Crystal  Space group  Functional  Elastic stiffness coefficient c33 [GPa]  Elastic stiffness coefficient c44 [GPa]  Elastic stiffness coefficient c66 [GPa]
hP12-WB2  P63/mmc  HSEsol  797  262  252
chalcopyrite ZnGeAs2  I-42d  optB88-vdW  92.9  48.3  47.3